Simulation summary

| Crystal | Space group | System | Functional | Density of states within about 0.4 eV of the Fermi level [states/eV per atom] |
|---|---|---|---|---|
| cubic Ti6Ru7Al16 | Fm-3m | neutral Al on the Ti site (Al_Ti), 29-atom supercell | GGA-PBEsol | 0.537 |
| orthorhombic Sc2Ni2Si | Immm | substitutional Ga impurity at the Si site (Ga_Si), with 16.7% gallium | r2SCAN+rVV10 | 0.688 |